We ran r²SCAN+rVV10 on MnZnAl3Sb3Te2 (R3m) (gap: HSE06, wavelength: 248, thickness: 500) and found that its theoretical Kane energy parameter of the lowest vertical band-to-band transition is 0.05 eV.
When ZnMn2WN4 (#31) is calculated with DFT (r2SCAN), the theoretical band gap is 1.7 eV.
When WMo2B3 (Cmcm) is calculated with Meep, on r²SCAN+D4, the polarization extinction ratio (PER) of the wire grid at 248 nm is 40.3 dB and the pass-axis transmittance of the wire grid at 248 nm is 40 %.
We ran r²SCAN+DMFT at 600 K, paramagnetic, with an assumed rate for phonons on Ru7IrO16 (#71) (remark: with mostly assumed scattering) and found that its DMFT resistivity at 600 K is 70 μΩ cm and its Seebeck coefficient S at T = 600 K from dynamical mean-field theory is -5 uV/K.